Computed values

Calculations on a surface Zn atom (bonded to 2 O and F, and to F of the adsorbate; 2.7 Å below the adsorbate-free surface's top heavy atom) beside reacted WF6 (split into F5W (on O and Zn) and F (on Zn)) on fluorinated ZnO(10-10) surface of wurtzite, 11.9 F per nm² (coverage 0.75 × 10¹⁴ cm⁻²) with r2SCAN ΔSCF on r2SCAN+rVV10 geometries (remark: its lab check passed, but had no case like this; the surface is metastable, as it has a lower form; other products may be lower) yield a zinc 2p3/2 core-electron binding energy shift (ΔCEBE) from the same level in the substrate of 0.74 eV, an initial-state contribution to the Zn 2p3/2 core-level shift relative to the substrate peak of 0.29 eV and a Zn 2p3/2 core-level shift from the substrate line (final-state part only) of 0.45 eV.

Calculations on a Zn atom (in C2H5Zn; bonded to C, and to O of the surface) of the adsorbed product of the step O-H* + ZnEt2 → O-ZnEt* + C2H6 on OH/H-terminated Si$_{0.5}$Ge$_{0.5}$(100) (OH on Si and H on Ge of each dimer, alternating sides along the row) (coverage 0.82 × 10¹⁴ cm⁻²) with r2SCAN ΔSCF on r2SCAN+rVV10 geometries (remark: not checked against measurements; one random arrangement of the alloy; the product may have lower forms) yield a core-level Zn 2p3/2 binding-energy shift relative to Zn bonded to 2 C in gaseous ZnEt2 of -0.88 eV, an initial-state part of the Zn 2p3/2 shift (relative to Zn bonded to 2 C in gaseous ZnEt2) of 0.55 eV and a final-state (screening) part of the Zn 2p3/2 shift (relative to Zn bonded to 2 C in gaseous ZnEt2) of -1.43 eV.

With HSE06 ΔSCF on r2SCAN+rVV10 geometries, we obtain for a surface Zn atom (bonded to 3 O, and to C of the adsorbate; 0.7 Å below the adsorbate-free surface's top heavy atom) beside intact adsorbed Pt(MeCp)Me3 on amorphous InGaZnO$_4$ surface with OH at an areal density of 6.9 nm⁻² (coverage 0.86 × 10¹⁴ cm⁻²) (remark: its lab check passed, but had no case like this; one small patch, and a learned potential made the glass; the surface is metastable, as it has a lower form; partly dissociated, with a bond stretched by over 18%; a bond of the surface opens) a zinc 2p3/2 core-electron binding energy shift (ΔCEBE) from the same level in the substrate of 0.55 eV.

With RPBE ΔSCF on r2SCAN+rVV10 geometries, we obtain for a Zn atom (bonded to 3 Pt of the surface) of the adsorbed product of the step ZnEt* → Zn* + Et* (earlier: ZnEt2 dissociates at its bond to Et) on bare Pt(111) (coverage 0.94 per nm²) (remark: not checked against measurements; the program warned about the relaxation's electronic state; the product may have lower forms) a work-function-corrected Zn 2p3/2 core-level shift relative to Zn bonded to 2 C in gaseous ZnEt2 (adsorbate-free surface Φ added) of -1.83 eV.

With HSE06 ΔSCF on r2SCAN+rVV10 geometries, we obtain for a Zn atom (in CH2Zn; bonded to C, and to O of the surface) of the adsorbed product of the step O-ZnMe* + H → O-Zn(CH2)* + H2 (earlier: ZnMe2 binds at O-H and loses Me as CH4) on (101) face of alpha-cristobalite SiO$_2$ carrying 4.9 hydroxyls per square nanometre as single silanols (coverage 0.61 × 10¹⁴ cm⁻²) (remark: not checked against measurements; the product may have lower forms) a core-level Zn 2p3/2 binding-energy shift (relative to Zn bonded to 2 C in gaseous ZnMe2) of -0.13 eV.